Mn3N (space group P6322, hexagonal), -0.8% (10-10) biaxial strain by SevenNet-l3i5 (machine-learned potential) -> average volume per atom 10.4 Å³/atom